Computed values

When interstitial C in monoclinic HfO2 [P21/c] (in its lowest form at each charge) is calculated with DD-r2SCAN (remark: not checked against measurements), the trace of the relaxation volume tensor for q = +1, E_F at the VBM is 3.1 Å3 and the Ω_rel for q = +1 with E_F at the conduction-band minimum is 4.3 Å3. When the Rh_Ga defect in β-Ga2O3 [C2/m, monoclinic] (energetically preferred configuration in each charge state) is calculated with hybrid DFT (HSE06) (remark: not checked against measurements), the relaxation volume in charge state 0 is 2.1 Å3, the formation energy sensitivity to equibiaxial tensile strain in the (001) plane for the defect with charge 0, ∂E_form/∂ε is -41 meV/% and the strain coefficient of the formation energy for uniaxial stress along [100], tension positive, charge state q = 0 is -7 meV/%. We ran r2SCAN (VASP) on Ge on C's site at the single Shockley stacking fault (3,1) on (0001) in SiC [P63mc] (4H polytype, Zhdanov numbers counted towards the Si face, charge 0) and found that its ΔV_rel at a site remote from the fault plane is 16.6 Å3. When v_Co–Ag_Co in hcp Co [P63/mmc, hexagonal] (lowest-energy structure on the migration pathway) is calculated with DFT (PBEsol) (remark: a rival form or path lies close; the same calculation in RPBE missed its lab check), the relaxation volume is 2.8 Å3. When the Pt_i defect in Si (lowest-energy structure on the migration pathway) is calculated with hybrid DFT (HSE06) (remark: the same calculation in r2SCAN missed its lab check), the relaxation volume in charge state 0 is 13.7 Å3. We ran hybrid DFT (HSE06) on the Mn_Hf defect in monoclinic HfZrO4 [Pc, monoclinic] (ordered alloy, lowest-energy configuration for each charge state) (remark: not checked against measurements) and found that its trace of the relaxation volume tensor for q = -2, E_F at the VBM is 4.6 Å3 and its Ω_rel for q = -2 with E_F at the conduction-band minimum is 1.1 Å3. When the As_O defect in ZnO (energetically preferred configuration in each charge state) is calculated with hybrid DFT (HSE06) (remark: not checked against measurements), the trace of the relaxation volume tensor for q = -1, E_F at the VBM is 16.4 Å3, the Ω_rel for q = -1 with E_F at the conduction-band minimum is 13.9 Å3, the dE_f/dε_∥ ((001) biaxial strain, tension positive, charge state -1, E_F = E_VBM) is -146 meV/% and the dE^f/dε under [100] uniaxial tension, charge state -1, E_F = E_V is -41 meV/%. When the P_Si defect in cubic CoSi2 [Fm-3m, cubic] is calculated with DFT (r2SCAN), the defect relaxation volume (192-site supercell) is -1.1 Å3, the shortest defect–Co distance is 2.24 angstrom and the Q_Bader(P), defect atom is -0.36 e. We ran DD-r2SCAN on Hf on Al's site in wurtzite AlN [P63mc] (in its lowest form at each charge) (remark: not checked against measurements) and found that its trace of the relaxation volume tensor for q = +1, E_F at the VBM is 7.9 Å3, its Ω_rel for q = +1 with E_F at the conduction-band minimum is 14.9 Å3, its dE_f/dε_∥ ((001) biaxial strain, tension positive, charge state +1, E_F = E_VBM) is -116 meV/% and its dE^f/dε under [100] uniaxial tension, charge state +1, E_F = E_V is -41 meV/%. We ran hybrid DFT (HSE06) on Sn_In–Li_Zn in monoclinic InGaZnO4 [P2/m, monoclinic] (no cation disorder, lowest-energy defect geometry at each charge) (remark: the pair may not be bound; not checked against measurements) and found that its trace of the relaxation volume tensor for q = +2, E_F at the VBM is 4.1 Å3 and its Ω_rel for q = +2 with E_F at the conduction-band minimum is 11.5 Å3. We ran DFT (PBEsol) on F on O's site next to a vacancy of O in hexagonal La2O3 [P-3m1] (in the lowest form on its migration path) (remark: the pair may not be bound; a rival form or path lies close; not checked against measurements) and found that its trace of the relaxation volume tensor for q = +3, E_F at the VBM is 7.6 Å3 and its Ω_rel for q = +3 with E_F at the conduction-band minimum is 8.6 Å3. We ran DFT (r2SCAN) on B migration by the interstitial mechanism in TiAl3 [I4/mmm] (at the highest saddle for diffusion within the (001) plane, B next to 4 Al and 2 Ti) (remark: rough, from a coarse k-mesh) and found that its relaxation volume is 9.7 Å3.